First-principles data

At the r²SCAN level, Pt5GaP (space group P4/mmm) shows a volume-normalized absorption cross section of a small nanosphere in water (400–700 nm) of 10 μm²/μm³ and a volume-normalized absorption cross section of a small nanosphere in water (700–1350 nm) of 2.2 μm²/μm³.
According to r²SCAN, Ag5Ga4Sn (space group C2/m) has a L* of 93, an a* of 0.00, a b* coordinate in CIELAB colour space of 2 and a chroma in the CIE L*a*b* colour space of 2.
At the r²SCAN level, Zr6PTe2 (space group P-62m) shows an average Bader charge of Zr of 0.89 e, an average Bader charge of P of -2.09 e and an average Bader charge of Te of -1.64 e.
According to r²SCAN, LaPdGa3 (space group Cmcm) has a N(E_F) of 0.42 per eV per atom.